Calculated properties

According to optB88-vdW, rhombohedral GaGeSb2 [R-3m] (remark: without LO-TO splitting) has a top optical phonon of 135 cm-1.
According to r2SCAN meta-GGA, tetragonal Ba3In2O6 [I4/mmm] (under +1.5% shear between [110] and [001]) (remark: without LO-TO splitting) has a top optical phonon of 567 cm-1.
According to r2SCAN meta-GGA, tetragonal TaVMoRu [P4mm] (remark: without LO-TO splitting) has a top optical phonon of 314 cm-1.
According to DFT (PBEsol), Ti3Ru2CoAl3 [P-62m] (remark: without LO-TO splitting) has a top optical phonon of 358 cm-1.